DFT results

Calculations on CaHgCl2 (R-3m) with r²SCAN (remark: without LO-TO splitting) yield a highest Γ-point phonon frequency of 267 cm^-1. Calculations on fluorite-type purple plague (-1.5% biaxial strain in the (111) plane, other dimensions held) with HSEsol+SOC (remark: without LO-TO splitting) yield a highest Γ-point phonon frequency of 290 cm^-1. Calculations on Ca₄ZnO₅ (I4) (+5.4% shear strain between [001] and [110]) with HISS (remark: without LO-TO splitting) yield a highest Γ-point phonon frequency of 472 cm^-1. Calculations on Ba₃Sr₄O₇ (Immm) (-2.4% uniaxial strain along [001]) with r²SCAN (remark: without LO-TO splitting) yield a highest Γ-point phonon frequency of 447 cm^-1. With PBEsol, we obtain for Heusler HfPd2Sn (Fm-3m) (+1.6% biaxial strain in the (001) plane, other dimensions held) (remark: without LO-TO splitting) a highest Γ-point phonon frequency of 138 cm^-1. Calculations on L12 Pt₃Sn (-0.5% biaxial strain in the (111) plane) with MACE-MPA-0 (machine-learned potential) (remark: without LO-TO splitting) yield a highest Γ-point phonon frequency of 163 cm^-1. Calculations on Ta₂Si (ditantalum silicide) (P3̄m1) (-1% biaxial strain in the (10-10) plane) with HSE06 (remark: without LO-TO splitting) yield a highest Γ-point phonon frequency of 442 cm^-1. With r²SCAN, we obtain for In₂Ga₄P₃Sb₃ (P3m1) (remark: without LO-TO splitting) a highest Γ-point phonon frequency of 354 cm^-1.